Simulation summary

orthorhombic Y2PdAuGa4 (space group Amm2); r2SCAN; single-crystal elastic constant C11: 161 GPa; single-crystal elastic constant C12: 86.9 GPa; single-crystal elastic constant C13: 49.9 GPa; single-crystal elastic constant C22: 187 GPa; single-crystal elastic constant C23: 60.6 GPa; single-crystal elastic constant C33: 203 GPa
monoclinic RbY(SO4)2 (space group P2/c); r2SCAN; energy separation ΔE to the next valence band: 0.00 eV